Computed values

* TaN (space group P-6m2), cleavage fracture on a (10-10) plane decorated with Re_Ta substitutional defects, WC-type, 1/4 Re per primitive surface cell (2.95 per nm²), neutral, cleavage plane between layers spaced 1.70 Å, one side N-terminated, the other Ta-terminated: PBEsol on rescaled r2SCAN geometries (remark: not checked against measurements; may be of another magnetic state; the clean faces are a reconstruction, which may need heat to form) change in relaxed work of separation per Re atom (bulk-to-surface segregation energy, negative if embrittling) -0.90 eV, relative change in relaxed cleavage energy compared with the pristine crystal -10.3 %, ideal work of separation to form two relaxed surfaces 3.77 J/m²